Computed values

* ordered Hf0.75Zr0.25O2 in Pmm2, neutral vacancy on the Hf sublattice (site 2 of 2), 24-atom host supercell, chemical potentials taken from the elemental phases: PBEsol (remark: doubtful) defect formation energy 16.58 eV
* HfTe2 (hafnium ditelluride) in P-3m1, neutral vacancy on the Hf sublattice, supercell size: 27 atoms, chemical potential limit: Hf-rich: PBE+D3(BJ) defect formation energy 4.14 eV
* AlGaN2 in P3m1, neutral H interstitial, 36-atom cell, from the pure elements: PET-OMat-S (machine-learned potential) defect formation energy 1.90 eV
* α-germanium nitride, neutral N self-interstitial, supercell size: 28 atoms, chemical potential limit: N-rich: PBEsol+D3(BJ) (remark: doubtful: it includes the strain energy of another functional's geometry) defect formation energy 3.91 eV
* ordered In0.5Al0.5N in P3m1, neutral vacancy on the In sublattice, 36-atom host supercell, chemical potentials taken from the elemental phases: BLYP (remark: doubtful: it includes the strain energy of another functional's geometry) defect formation energy 4.41 eV
* ZrNi4Zn in F-43m, neutral Zn-on-Ni antisite, 24-atom cell, from the pure elements: LDA (remark: doubtful: it includes the strain energy of another functional's geometry) defect formation energy 0.30 eV
* ScAl3O6 in Cm, neutral vacancy on the O sublattice (next to 3 Al), 30-atom host supercell, chemical potentials taken from the elemental phases: LDA (remark: doubtful: it includes the strain energy of another functional's geometry) defect formation energy 7.12 eV
* BaSi2 (barium disilicide) in P6/mmm, neutral Si self-interstitial, supercell size: 36 atoms, chemical potential limit: Ba-rich: r²SCAN+D3(BJ) (remark: doubtful: it includes the strain energy of another functional's geometry) defect formation energy 4.89 eV
* alpha-quartz silica in P3_221, neutral O self-interstitial, supercell size: 27 atoms, chemical potential limit: O-rich: PBE (remark: doubtful: it includes the strain energy of another functional's geometry) defect formation energy 2.42 eV
* Ga2AlP2As in P3m1, neutral vacancy on the As sublattice, 24-atom host supercell, chemical potentials taken from the elemental phases: PET-OMat-S (machine-learned potential) defect formation energy 3.31 eV
* sylvanite (AuAgTe4), neutral vacancy on the Te sublattice (4-fold site), 24-atom host supercell, chemical potentials taken from the elemental phases: PET-OMAD-S (machine-learned potential) defect formation energy 0.96 eV
* ordered Ga0.75Al0.25N in Pm, neutral vacancy on the N sublattice (site 1 of 4), 32-atom host supercell, chemical potentials taken from the elemental phases: PBEsol defect formation energy 4.90 eV
* ordered CdS0.5Se0.5 in Pmn2_1, neutral S-on-Se antisite defect, 32-atom host supercell, chemical potentials taken from the elemental phases: LDA defect formation energy -0.29 eV
* TaSiC2 in P3m1, neutral vacancy on the C sublattice (site 2 of 6), 36-atom host supercell, chemical potentials taken from the elemental phases: PBEsol defect formation energy 0.65 eV
* MgCuO2 in I4_1/amd, neutral vacancy on the Mg sublattice, 32-atom host supercell, chemical potentials taken from the elemental phases: LDA defect formation energy 6.74 eV
* Mg3ZnO4 in R-3m, neutral Mg vacancy (site 1 of 2), 32-atom cell, from the pure elements: PBE (remark: doubtful: it includes the strain energy of another functional's geometry) defect formation energy 7.80 eV
* HfZrCN in R3m, neutral vacancy on the N sublattice, 28-atom host supercell, chemical potentials taken from the elemental phases: PET-OMAD-S (machine-learned potential) defect formation energy 3.67 eV
* SnPtSSe3 in Pm, neutral vacancy on the S sublattice (next to 2 Pt and 1 Sn), 24-atom host supercell, chemical potentials taken from the elemental phases: SevenNet-l3i5 (machine-learned potential) (remark: doubtful: it includes the strain energy of another functional's geometry) defect formation energy 0.91 eV
* InGa2As3 in Cm, neutral Ga-on-In antisite defect, 30-atom host supercell, chemical potentials taken from the elemental phases: PET-OMat-S (machine-learned potential) defect formation energy -0.17 eV
* Ga4TeSe2S in P3m1, neutral Ga interstitial, 32-atom cell, from the pure elements: PBE+D3(BJ) (remark: doubtful) defect formation energy 1.14 eV
* ordered CdSe0.5Te0.5 in P3m1, neutral Te-on-Se antisite defect, 36-atom host supercell, chemical potentials taken from the elemental phases: PBE+D3(BJ) (remark: doubtful: it includes the strain energy of another functional's geometry) defect formation energy 0.38 eV
* ordered W0.25Mo0.75Se2 in Pmm2, neutral Se-on-Mo antisite defect (site 1 of 3), 24-atom host supercell, chemical potentials taken from the elemental phases: LDA (remark: doubtful: it includes the strain energy of another functional's geometry) defect formation energy 5.07 eV
* Ti3Mo3C2P4 in P-3m1, neutral P-on-C antisite defect, 48-atom host supercell, chemical potentials taken from the elemental phases: PBEsol defect formation energy -0.85 eV
* Sn2GeSiO8 in Cmm2, neutral vacancy on the O sublattice (site 3 of 4), 24-atom host supercell, chemical potentials taken from the elemental phases: r²SCAN defect formation energy 4.20 eV